Calculated properties

According to HISS, a Si dangling bond (backed by three Si) with Al in place of the Si near the interface of SiO2 on Si0.75Ge0.25(001) strained to Si (at a depth of 0.8 Å in the Si0.75Ge0.25 from interface 2) (remark: one site in one model; shallow levels aren't counted) has a stable charge from the valence band maximum to the conduction band minimum of Si0.75Ge0.25 of 0.00 e.

At the HSE06-D3(BJ)//r²SCAN+rVV10 with a CCSD(T) cluster correction level, the reaction N-SiMe(NMe2)2* + NH3 → N-SiMe(NH2)(NMe2)* + HNMe2 (co-reactant's ligand exchange; following N-H* + SiMe(NMe2)3 → N-SiMe(NMe2)2* + HNMe2; the grafted Si is bonded to one NH of the surface) on β-Si3N4(0001) with 6.0 NH2 and 6.0 NH per nm² (1.50 nm² cell) (remark: r2SCAN+rVV10 missed its lab check on barriers) shows an activation energy from the adsorbed state of 1.80 eV, a TS energy relative to isolated reactants of 1.41 eV and a backward activation energy from the adsorbed product complex of 1.73 eV.

According to DFT-HSE06, C on N's site next to Ga on Al's site in wurtzite AlN (space group P63mc) (charge +1, spin 1, about C1 symmetry, nucleus: N with 4 Al at 1.86 to 1.91 Å, 3.07 Å from the atom with the most spin) has a Np↑ − Np↓ in the atom's PAW sphere of 0.047 electrons.

At the LAK on r²SCAN geometries level, an O atom (bonded to 1 Ga and 2 Zn; 3.69 Å from the defect) at an O vacancy holding two H (charge +2; as one H on metal and a hydroxyl; the missing O was bonded to 3 Ga and 1 Zn; nearest metals Ga at 1.8 Å, Ga at 2.0 Å, Ga at 2.4 Å, Zn at 2.7 Å and Ga at 3.5 Å) in a-In–Ga–Zn–O with cation ratio In:Ga:Zn = 1:4:1 (remark: such values missed their lab check; a learned potential made the glass) shows a nuclear quadrupole coupling constant C_Q of ¹⁷O of 5.04 MHz.

At the DFT-r2SCAN level, a near-interface N vacancy with incorporated F in the Si3N4/Si(001) stack (0.3 Å from interface 1 on the amorphous Si3N4 side) (remark: one site in one model; the carrier is trapped on other atoms nearby; the defect moves or rebonds away from this site; includes a wider rearrangement of the stack; its depth differs with its charge; not checked against measurements) shows a binding energy of F relative to a free F atom (positive if bound), charge state 0 before and after binding of 6.97 eV.

According to DFT-r2SCAN, a Ga atom (with a share of the trapped electrons; neighbours O at 1.85, 1.87 and 1.90 Å; nearest metal In at 2.80 Å; 1.52 Å from the defect) at an O vacancy with one H 2.1 Å away (charge -1; as H on metal; the missing O was bonded to 2 In and 1 Ga; the metals nearest to the vacant site are Ga at 1.5 Å, In at 1.7 Å, In at 2.3 Å, Ga at 3.8 Å and In at 3.9 Å) in amorphous In-Ga-Zn oxide (In:Ga:Zn = 2:1:1) (remark: a learned potential made the glass; metals trap two of the electrons, and in HSE06 such forms are almost never as stable as charge +1) has a s-electron gain inside the atomic sphere vs. the same atom with no defect of 0.05.

According to optB86b-vdW on r²SCAN geometries, Li substituting for Al (Li_Al) in ScAl (space group No. 221) (rich limits from the elemental reference phases or the onset of spontaneous vacancy formation, neglecting secondary compound phases) (remark: not checked against measurements) has a dissolution energy of Li from bulk Li (Sc-rich) of -0.41 eV and a dissolution energy of Li from bulk Li (Al-rich) of 0.54 eV.

According to DFT-HSE06, interstitial O in monoclinic ZrO2 (space group P21/c) (net spin 1 μB at charge +1 and 0 μB at charge 0) (remark: one charge is never the lowest (negative U); one vibration describes it poorly; from an extrapolated curve; such values missed their lab check) has a Huang–Rhys factor in charge state +1, starting from the geometry of charge state 0 of 44.

At the r²SCAN-D4//ωB97X-D3(BJ) level, the gas-phase dissociative ionization e⁻ + PtF(acac) → Pt(acac)⁺ + F + 2 e⁻ (acac: acetylacetonato) (remark: not checked against measurements) shows a thermodynamic threshold energy at 0 K of 11.50 eV.

At the HISS level, interstitial H (H_i) in C-type Y2O3 (spin state with total moment 0 μB for defect charge +1 and 1 μB for defect charge 0) (remark: one charge is never the lowest (negative U); from an extrapolated curve; such values missed their lab check) shows an E_rel (q = 0, from the q = +1 geometry) of 1.38 eV and a Huang–Rhys factor in charge state 0, starting from the geometry of charge state +1 of 36.

At the DFT-r2SCAN level, Zn2SnO4 (P4122) doped to 1.5×10²¹ cm⁻³ with Ta on the Sn sublattice (12.5% of sites) (non-SOC calculation, ordered array of neutral impurities, host at its undoped r2SCAN lattice constants) (remark: not checked against measurements) shows a folding-corrected band slope dE/dk at the Fermi surface relative to the undoped band's of 0.91, a spectral weight of the unfolded band at the Fermi surface of 89 %, a Ta-derived fraction of the band at the Fermi level EF of 4.9 % and a host band weight on the substitution site before doping (at the Fermi surface) of 2.7 %.

According to HSE06//r²SCAN+rVV10, the GaN(0001) surface with 3/4 ML NH2 and 1/4 ML NH3 atop Ga, after substitution of Br for 1.0 NH2 per nm² (1.05 nm² slab cell) (remark: the polar slab has an unscreened field) has a valence band maximum of the slab's upper half relative to vacuum of -6.18 eV and a CBM of the slab's upper half vs. vacuum of -1.94 eV.

At the rev-vdW-DF2 level, the band of the antisymmetric C-H stretch of CH3 bonded to C (6 modes per cell) at the reacting site after the step O-H* + Si(OEt)4 → O-Si(OEt)3* + EtOH on amorphous InGaZnO4 surface carrying 6.9 × 10¹⁴ OH/cm² (1.2 nm² per periodic cell) (remark: not checked against measurements; one small patch, and a learned potential made the glass; the product may have lower forms) shows an infrared intensity I⊥ (per cell, field perpendicular to the surface plane) of 41 km/mol.

According to r²SCAN+rVV10, a rearranged form of fluorinated α-Al2O3(1-102), with terminal F and bridging F, after adsorbing 4.9 HF per nm² (1.22 nm² slab cell) (remark: a rebuilt layer, which a real surface needn't reach) has a broken backbonds per supercell of 17.

According to DFT-r2SCAN, wurtzite GaN with 8.33% Ca and 8.33% Si on the cation sublattice ((0001)-oriented film at -2% biaxial strain, single Ga40Ca4Si4N48 special quasirandom structure, lowest unconstrained polarization-switching path found for 48 formula units) (remark: not checked against measurements) has a ferroelectric switching barrier of 100.2 meV per formula unit.

According to harmonic transition-state theory on rev-vdW-DF2, RhH(CO)4* dissociation into RhH(CO)3* and CO* on Rh(111) with 6.0 preadsorbed NH per nm² (slab cell with a surface area of 1.01 nm²) (remark: this method missed its lab check on clean surfaces' barriers; no saddle, as the path falls straight to the products; may be too fast, as any rise to the separated fragments isn't counted) has a common logarithm of the reaction probability per surface collision from the gas phase at 300 °C, layer blocking not included of 0.0.